Crystal	Space group	Functional	Volume [Å³ per atom]
tetragonal IrRuHoSi2	P4/nmm	r2SCAN meta-GGA	16.3